Simulation summary

We ran LC-ωPBE-D3(BJ)/SMD//B3LYP-D4 with no outer waters on the aqueous conversion of [Ru(C6H5O7)(H2O)3]⁻ (octahedral, singlet, ligand bound by 1 alcohol OH and 2 carboxyl O, protonated at coordinated alcohol O) to [Ru(C6H5O7)(H2O)4]⁻ (octahedral, singlet, ligand bound by 1 alcohol OH and 1 carboxyl O, protonated at coordinated alcohol O) (balanced by liquid water; ligand, in any protonation state: citrate) (remark: not checked against measurements) and found that its standard Gibbs energy difference (products − reactants) at 25 °C is 33.9 kJ/mol. When the aqueous conversion of [Cu(C6H5O3)(H2O)4]⁺ (octahedral, doublet, ligand bound by 1 carbonyl O and 1 phenolic O) to [Cu(C6H5O3)(H2O)3]⁺ (square pyramidal, doublet, ligand bound by 1 carbonyl O and 1 phenolic O) (balanced by liquid water; ligand, in any protonation state: maltolate) is calculated with r2SCAN-D4/SMD//B3LYP-D4 with no outer waters (remark: not checked against measurements), the standard Gibbs energy difference (products − reactants) at 25 °C is -3.8 kJ/mol. When the aqueous conversion of [TeO(H2PO4)2(OH)3]⁻ (octahedral, singlet, ligand bound by 2 phosphoryl O, protonated at phosphoryl O ×4) to [Te(HPO4)(H2PO4)(OH)4]⁻ (octahedral, singlet, ligand bound by 2 phosphoryl O, protonated at phosphoryl O ×3) (balanced by liquid water; ligand, in any protonation state: phosphate) is calculated with r2SCAN-D4/SMD//B3LYP-D4 with no outer waters (remark: not checked against measurements), the standard Gibbs energy difference (products − reactants) at 25 °C is 3.7 kJ/mol. We ran PBE0-D3(BJ)/SMD//B3LYP-D4 with no outer waters on the aqueous conversion of [Ce(C2F3O2)(H2O)8]²⁺ (tricapped trigonal prismatic, doublet, ligand bound by 1 carboxyl O) to [Ce(C2F3O2)(H2O)6]²⁺ (square antiprismatic, doublet, ligand bound by 2 carboxyl O) (balanced by liquid water; ligand, in any protonation state: trifluoroacetate) (remark: not checked against measurements) and found that its standard Gibbs energy difference (products − reactants) at 25 °C is 2.0 kJ/mol. We ran LC-ωPBE-D3(BJ)/SMD//B3LYP-D4 with no outer waters on the aqueous conversion of [TiCl3(OH)(H2O)2]⁻ (octahedral, doublet) to [TiCl3(OH)(H2O)]⁻ (trigonal bipyramidal, doublet) (balanced by liquid water) (remark: not checked against measurements) and found that its standard Gibbs energy difference (products − reactants) at 25 °C is 9.7 kJ/mol. We ran LC-ωPBE-D3(BJ)/SMD//B3LYP-D4 with no outer waters on the aqueous conversion of [Sc(C3H3O4)(H2O)5]²⁺ (pentagonal bipyramidal, singlet, ligand bound by 2 carboxyl O, protonated at carboxyl O) to [Sc(C3H3O4)(H2O)6]²⁺ (capped trigonal prismatic, singlet, ligand bound by 1 carboxyl O, protonated at carboxyl O) (balanced by liquid water; ligand, in any protonation state: malonate) (remark: not checked against measurements) and found that its standard Gibbs energy difference (products − reactants) at 25 °C is 17.8 kJ/mol. We ran LC-ωPBE-D3(BJ)/SMD//B3LYP-D4 with no outer waters on the aqueous conversion of [Zr(C2O4)2(OH)(H2O)3]⁻ (dodecahedral, singlet, ligand bound by 4 carboxyl O) to [Zr(C2O4)2(OH)(H2O)2]⁻ (pentagonal bipyramidal, singlet, ligand bound by 4 carboxyl O) (balanced by liquid water; ligand, in any protonation state: oxalate) (remark: not checked against measurements) and found that its standard Gibbs energy difference (products − reactants) at 25 °C is -20.2 kJ/mol. When the aqueous conversion of [Si(C3H2O4)2(OH)2]²⁻ (octahedral, singlet, ligand bound by 4 carboxyl O) to [Si(C3H2O4)2(OH)2]²⁻ (trigonal bipyramidal, singlet, ligand bound by 3 carboxyl O) (ligand, in any protonation state: malonate) is calculated with r2SCAN-D4/SMD//B3LYP-D4 with no outer waters (remark: not checked against measurements), the standard Gibbs energy difference (products − reactants) at 25 °C is 4.6 kJ/mol. We ran r2SCAN-D4/SMD//B3LYP-D4 with no outer waters on the aqueous conversion of [Mn(SO4)2(H2O)4]²⁻ (octahedral, sextet, ligand bound by 2 sulfuryl O) to [Mn(SO4)2(H2O)3]²⁻ (octahedral, sextet, ligand bound by 3 sulfuryl O) (balanced by liquid water; ligand, in any protonation state: sulfate) (remark: not checked against measurements) and found that its standard Gibbs energy difference (products − reactants) at 25 °C is 7.9 kJ/mol. When the aqueous conversion of [Ge(C6H5O)(OH)3(H2O)] (trigonal bipyramidal, singlet, ligand bound by 1 phenolic O) to [Ge(C6H5O)(OH)3] (tetrahedral, singlet, ligand bound by 1 phenolic O) (balanced by liquid water; ligand, in any protonation state: phenolate) is calculated with ωB97M-V/SMD//B3LYP-D4 with 12 explicit outer waters and a learned potential's vibrations (remark: not checked against measurements; unsure by about 10 kJ/mol), the standard Gibbs energy difference (products − reactants) at 25 °C is 7.0 kJ/mol. When the aqueous conversion of [Pd(C3H3O4)(H2O)3]⁺ (square planar, singlet, ligand bound by 1 carboxyl O, protonated at carboxyl O) to [Pd(C3H3O4)(H2O)2]⁺ (square planar, singlet, ligand bound by 2 carboxyl O, protonated at carboxyl O) (balanced by liquid water; ligand, in any protonation state: malonate) is calculated with r2SCAN-D4/SMD//B3LYP-D4 with no outer waters (remark: not checked against measurements), the standard Gibbs energy difference (products − reactants) at 25 °C is 8.4 kJ/mol. We ran PBE0-D3(BJ)/SMD//B3LYP-D4 with no outer waters on the aqueous conversion of [Bi(H3SiO4)2(H2O)3]⁺ (roughly square pyramidal, singlet, ligand bound by 2 O, protonated at O ×6) to [Bi(H3SiO4)2(H2O)2]⁺ (seesaw, singlet, ligand bound by 2 O, protonated at O ×6) (balanced by liquid water; ligand, in any protonation state: silicate) (remark: not checked against measurements) and found that its standard Gibbs energy difference (products − reactants) at 25 °C is 13.4 kJ/mol. We ran LC-ωPBE-D3(BJ)/SMD//B3LYP-D4 with no outer waters on the aqueous conversion of [Y(C3H2O4)2(H2O)5]⁻ (square antiprismatic, singlet, ligand bound by 3 carboxyl O) to [Y(C3H2O4)2(H2O)4]⁻ (dodecahedral, singlet, ligand bound by 4 carboxyl O) (balanced by liquid water; ligand, in any protonation state: malonate) (remark: not checked against measurements) and found that its standard Gibbs energy difference (products − reactants) at 25 °C is -7.2 kJ/mol. We ran ωB97M-V/SMD//B3LYP-D4 with no outer waters on the aqueous conversion of [MoO(C2H6O7P2)(OH)(H2O)2] (distorted octahedral, doublet, ligand bound by 2 phosphoryl O, protonated at alcohol O and phosphoryl O ×2) to [MoO(C2H6O7P2)(OH)(H2O)] (trigonal bipyramidal, doublet, ligand bound by 2 phosphoryl O, protonated at alcohol O and phosphoryl O ×2) (balanced by liquid water; ligand, in any protonation state: 1-hydroxyethane-1,1-diphosphonate) (remark: not checked against measurements) and found that its standard Gibbs energy difference (products − reactants) at 25 °C is -9.7 kJ/mol. When the aqueous conversion of [Ba(C4H4O6)(H2O)6] (distorted tricapped trigonal prismatic, singlet, ligand bound by 2 alcohol OH and 1 carboxyl O, protonated at coordinated alcohol O ×2) to [Ba(C4H4O6)(H2O)7] (bicapped square antiprismatic, singlet, ligand bound by 2 alcohol OH and 1 carboxyl O, protonated at coordinated alcohol O ×2) (balanced by liquid water; ligand, in any protonation state: L-tartrate) is calculated with ωB97M-V/SMD//B3LYP-D4 with no outer waters (remark: not checked against measurements), the standard Gibbs energy difference (products − reactants) at 25 °C is 19.0 kJ/mol. We ran PBE0-D3(BJ)/SMD//B3LYP-D4 with no outer waters on the aqueous conversion of [Co(C2H8N2)(OH)(H2O)3]²⁺ (octahedral, singlet, ligand bound by 2 amine N) to [Co(C2H8N2)(OH)(H2O)3]²⁺ (octahedral, quintet, ligand bound by 2 amine N) (ligand, in any protonation state: ethylenediamine) (remark: not checked against measurements) and found that its standard Gibbs energy difference (products − reactants) at 25 °C is 24.1 kJ/mol.